compound & system & theory & remark & energy relative to the wurtzite phase [meV per formula unit] \\
\hline
Zr-doped zinc-blende ZnO (4.17% of cation sites) with 4.17% compensating cation vacancies & stress-free, one quasi-random Zn44Zr2O48 cell & DFT-PBEsol & not checked against measurements & 0.3 \\
zinc-blende-type AlN alloyed with B and La at cation fractions of 12.5% and 12.5%, respectively & stress-free, one quasi-random Al36B6La6N48 cell & r2SCAN+rVV10 & not checked against measurements & 38.1 \\
zinc-blende-type GaN alloyed with Ca and Sn at cation fractions of 25% and 25%, respectively & stress-free, one quasi-random Ga24Ca12Sn12N48 cell & HSE06 on r2SCAN+rVV10 geometries & not checked against measurements & 59.3 \\
GaN in the flat-layer P6_3/mmc-type hexagonal structure (planarity imposed), with Be on 4.17% and Zr on 4.17% of cation sites & stress-free, one quasi-random Ga44Be2Zr2N48 cell & r2SCAN+rVV10 & not checked against measurements & 429.2 \\
zinc-blende-type AlN alloyed with B and Gd at cation fractions of 12.5% and 12.5%, respectively & stress-free, one quasi-random Al36B6Gd6N48 cell & r2SCAN+rVV10 & not checked against measurements & 42.7 \\
layered hexagonal (held flat) GaN with Sr on 4.17% of the cation sites and Hf on 4.17% of the cation sites & stress-free, one quasi-random Ga44Sr2Hf2N48 cell & DFT-PBEsol & not checked against measurements & 405.2 \\
rock-salt AlN co-doped with 25 at.% Be and 25 at.% Ti (cation basis) & stress-free, one quasi-random Al24Be12Ti12N48 cell & DFT-PBEsol & the same calculation in r2SCAN+rVV10 missed its lab check & 127.7 \\
ZnO in the flat-layer P6_3/mmc-type hexagonal structure (planarity imposed), with Na on 8.33% and Y on 8.33% of cation sites & stress-free, one quasi-random Zn40Na4Y4O48 cell & DFT (LDA) & not checked against measurements & 71.3 \\
rock salt AlN with Ca on 25% of the cation sites and Ge on 25% of the cation sites & stress-free, one quasi-random Al24Ca12Ge12N48 cell & r2SCAN+rVV10 & this method missed its lab check & 361.7 \\
rock salt AlN with Y on 25% of the cation sites & stress-free, one quasi-random Al36Y12N48 cell & DFT-r2SCAN & the same calculation in r2SCAN+rVV10 missed its lab check & 279.9 \\
rock-salt phase of Al0.75Sc0.25N containing 8.33 at.% Be (cation basis) and 8.33 at.% O (anion basis) & stress-free, one quasi-random Al32Sc12Be4N44O4 cell & HSE06 on r2SCAN+rVV10 geometries & the same calculation in r2SCAN+rVV10 missed its lab check & 169.6 \\
GaN in the flat-layer P6_3/mmc-type hexagonal structure (planarity imposed), with Li on 4.17% and Ti on 8.33% of cation sites & stress-free, one quasi-random Ga42Ti4Li2N48 cell & DFT-PBEsol & not checked against measurements & 353.1 \\